We ran PBE on ScAlN2 (space group C2/m) (-0.8% biaxial strain in the (010) plane) and found that its computed smallest direct gap is 1.707 eV. We ran PBE on ordered W0.5Mo0.5N (space group P3m1) (P3m1-type order, 12% pairs of dissimilar atoms) and found that its density of states within about 0.4 eV of the Fermi level is 0.366 states/eV per atom. When MgCdAl4O8 (space group F-43m) (biaxially strained by +1.5% in the (001) plane) is calculated with PBE, the energy relative to the unstrained cell is 2.732 meV/atom and the mean in-plane stress, positive in tension is 2.966 GPa. When ZnAl2SnO6 (space group P-3m1) ((0001) in-plane biaxial strain of +2%, no out-of-plane cell relaxation) is calculated with B3LYP, the computed smallest direct gap is 0.330 eV.